First-principles data

orthorhombic Cr₂O₄Si in #70, transition: Néel by HSE06 fit to orders, Monte Carlo => T_N (HSE06, fit to magnetic configurations) 81 K